gas-phase DEA pathway of PO2(OH) with PO2⁻ as the ionic fragment and OH as the neutral fragment
functional: B2GP-PLYP-D3(BJ)//ωB97X-D3(BJ)
remark: not checked against measurements
thermochemical threshold energy at 0 K: 1.13 eV

gas-phase negative ion formation via e⁻ + CFI2 → CFI⁻ + I
functional: B2GP-PLYP-D3(BJ)//ωB97X-D3(BJ)
remark: not checked against measurements
thermochemical threshold energy at 0 K: -0.11 eV

gas-phase dissociative electron attachment e⁻ + c-C4F8O → C4F7O⁻ (SMILES F[C]1OC(F)(F)C(F)(F)C1(F)F) + F, parent molecule: octafluorotetrahydrofuran
functional: r2SCAN-D4//ωB97X-D3(BJ)
remark: not checked against measurements
thermochemical threshold energy at 0 K: 2.98 eV

gas-phase dissociative electron attachment e⁻ + GaCpMe → GaCp + CH3⁻
functional: ωB97M-V//ωB97X-D3(BJ)
remark: not checked against measurements
thermochemical threshold energy at 0 K: 0.18 eV

gas-phase dissociative ionization e⁻ + V(iPr)Cl3 → V(iPr)Cl2 + Cl⁺ + 2 e⁻
functional: PBE0-D3(BJ)//ωB97X-D3(BJ)
remark: not checked against measurements
thermochemical threshold energy at 0 K: 16.36 eV

the gas-phase dissociative ionization e⁻ + GeH2(OH) → GeH(OH) + H⁺ + 2 e⁻
functional: B2GP-PLYP-D3(BJ)//ωB97X-D3(BJ)
remark: not checked against measurements
thermochemical threshold energy at 0 K: 15.33 eV

gas-phase dissociative ionization e⁻ + AlMe3(SMe2) → AlMe3 + Me2S⁺ + 2 e⁻
functional: ωB97M-V//ωB97X-D3(BJ)
remark: not checked against measurements
thermochemical threshold energy at 0 K: 9.27 eV

gas-phase dissociative ionization e⁻ + dmap → (CH3)2NCH2CHO + CH3⁺ + 2 e⁻, parent molecule: 1-dimethylamino-2-propoxyl radical
functional: B2GP-PLYP-D3(BJ)//ωB97X-D3(BJ)
remark: not checked against measurements
thermochemical threshold energy at 0 K: 10.04 eV

the gas-phase dissociative ionization e⁻ + CF3CH2CHF2 → CF3CH2CHF + F⁺ + 2 e⁻, parent molecule: 1,1,1,3,3-pentafluoropropane
functional: CCSD(T)//ωB97X-D3(BJ)
thermochemical threshold energy at 0 K: 22.42 eV

gas-phase dissociative ionization e⁻ + 4-NCC6H4NH2 → C7H5N2 (SMILES N#Cc1ccc([NH])cc1) + H⁺ + 2 e⁻, parent molecule: 4-aminobenzonitrile
functional: PBE0-D3(BJ)//ωB97X-D3(BJ)
thermochemical threshold energy at 0 K: 17.53 eV

SiBr2⁺ + H + 2e⁻ channel in electron ionization of gaseous SiHBr2
functional: r2SCAN-D4//ωB97X-D3(BJ)
remark: not checked against measurements
thermochemical threshold energy at 0 K: 11.21 eV

the gas-phase dissociative electron attachment e⁻ + Mo(iPrCp)2H → Mo(iPrCp)H⁻ + iPrCp
functional: B2GP-PLYP-D3(BJ)//ωB97X-D3(BJ)
remark: not checked against measurements; a ground state's spin is unsure
thermochemical threshold energy at 0 K: 4.61 eV

gas-phase dissociative ionization e⁻ + ZnMe(OAc) → Zn(OAc)⁺ + CH3 + 2 e⁻
functional: B2GP-PLYP-D3(BJ)//ωB97X-D3(BJ)
remark: not checked against measurements
thermochemical threshold energy at 0 K: 11.04 eV

gas-phase negative ion formation via e⁻ + AsHI → AsH⁻ + I
functional: B2GP-PLYP-D3(BJ)//ωB97X-D3(BJ)
remark: not checked against measurements
thermochemical threshold energy at 0 K: 1.07 eV

the gas-phase ion-pair formation e⁻ + MeOCH2CH2OMe → CH3OCHCH2OCH3⁺ + H⁻ + e⁻, parent molecule: 1,2-dimethoxyethane
functional: PBE0-D3(BJ)//ωB97X-D3(BJ)
remark: not checked against measurements
thermochemical threshold energy at 0 K: 9.63 eV

AsCl2⁺ + H + 2e⁻ channel in electron ionization of gaseous AsHCl2
functional: ωB97M-V//ωB97X-D3(BJ)
remark: not checked against measurements
thermochemical threshold energy at 0 K: 11.34 eV

the gas-phase dissociative electron attachment e⁻ + CH3CCl3 → CCl3CH2⁻ (as loosely held pieces) + H, parent molecule: 1,1,1-trichloroethane
functional: CCSD(T)//ωB97X-D3(BJ)
remark: not checked against measurements
thermochemical threshold energy at 0 K: 0.90 eV

gas-phase ion-pair formation e⁻ + InH2(hmds) → InH2⁺ + hmds⁻ + e⁻, hmds: bis(trimethylsilyl)amido
functional: B2GP-PLYP-D3(BJ)//ωB97X-D3(BJ)
remark: not checked against measurements
thermochemical threshold energy at 0 K: 7.71 eV

dissociative ionization of gaseous RuFCl3 into RuFCl2 + Cl⁺ + 2 e⁻ by electron impact
functional: ωB97M-V//ωB97X-D3(BJ)
remark: not checked against measurements; a ground state's spin is unsure
thermochemical threshold energy at 0 K: 15.26 eV

gas-phase dissociative ionization e⁻ + WO2(OH)(OtBu) → WO2(OH) + OtBu⁺ (rearranged) + 2 e⁻
functional: ωB97M-V//ωB97X-D3(BJ)
remark: not checked against measurements
thermochemical threshold energy at 0 K: 10.62 eV

the gas-phase dissociative ionization e⁻ + SeH(tBu) → Se(tBu) + H⁺ + 2 e⁻
functional: r2SCAN-D4//ωB97X-D3(BJ)
remark: not checked against measurements
thermochemical threshold energy at 0 K: 16.79 eV

dissociative electron attachment to gas-phase InF producing In⁻ and F
functional: PBE0-D3(BJ)//ωB97X-D3(BJ)
remark: not checked against measurements; an atom's spin-orbit lowering may be too small
thermochemical threshold energy at 0 K: 4.85 eV

the gas-phase dissociative electron attachment e⁻ + SiMe(SH) → SiMe⁻ + SH
functional: PBE0-D3(BJ)//ωB97X-D3(BJ)
remark: not checked against measurements
thermochemical threshold energy at 0 K: 2.87 eV

gas-phase dissociative ionization e⁻ + BF3(NHMe2) → BF3 + HNMe2⁺ + 2 e⁻
functional: B2GP-PLYP-D3(BJ)//ωB97X-D3(BJ)
remark: not checked against measurements
thermochemical threshold energy at 0 K: 9.34 eV

the gas-phase dissociative electron attachment e⁻ + CF3CH2CHF2 → CF3CH2CHF⁻ + F, parent molecule: 1,1,1,3,3-pentafluoropropane
functional: PBE0-D3(BJ)//ωB97X-D3(BJ)
remark: not checked against measurements
thermochemical threshold energy at 0 K: 4.38 eV

gas-phase dissociative ionization e⁻ + IrCp(CO)(SMe2) → Ir(CO)(SMe2) + Cp⁺ + 2 e⁻
functional: B2GP-PLYP-D3(BJ)//ωB97X-D3(BJ)
remark: not checked against measurements
thermochemical threshold energy at 0 K: 12.00 eV

the gas-phase ion-pair formation e⁻ + SiF(NMe2)3 → Si(NMe2)3⁺ + F⁻ + e⁻
functional: B2GP-PLYP-D3(BJ)//ωB97X-D3(BJ)
remark: not checked against measurements
thermochemical threshold energy at 0 K: 8.41 eV

gas-phase dissociative ionization e⁻ + EtSH → CH3CHSH⁺ + H + 2 e⁻, parent molecule: ethanethiol
functional: PBE0-D3(BJ)//ωB97X-D3(BJ)
remark: not checked against measurements
thermochemical threshold energy at 0 K: 10.76 eV

the gas-phase dissociative electron attachment e⁻ + BMe2Br → BMeBr⁻ + CH3
functional: r2SCAN-D4//ωB97X-D3(BJ)
remark: not checked against measurements
thermochemical threshold energy at 0 K: 3.58 eV

gas-phase dissociative ionization e⁻ + GaHMe2 → GaMe2⁺ + H + 2 e⁻
functional: ωB97M-V//ωB97X-D3(BJ)
remark: not checked against measurements
thermochemical threshold energy at 0 K: 9.30 eV

the gas-phase dissociative ionization e⁻ + SnCl2(thf) → SnCl2 + THF⁺ + 2 e⁻, thf: tetrahydrofuran
functional: r2SCAN-D4//ωB97X-D3(BJ)
remark: not checked against measurements
thermochemical threshold energy at 0 K: 9.80 eV

the gas-phase ion-pair formation e⁻ + CF2I2 → CFI2⁺ + F⁻ + e⁻
functional: B2GP-PLYP-D3(BJ)//ωB97X-D3(BJ)
remark: not checked against measurements
thermochemical threshold energy at 0 K: 8.86 eV